Simulation summary

According to HSE, PbSnS2 (lead tin sulfide) (space group P21/m, No. 11) has a theoretical band gap of 1.2 eV. As measured, PbSnS2 (Pnma) has an optical gap of 1.05 eV.